First-principles data

compound; space group; theory; lowest optical phonon at the zone centre (negative if imaginary) [cm⁻¹]
cubic antiperovskite Ca3GeO; Pm-3m; revPBE+D3(BJ); 102.7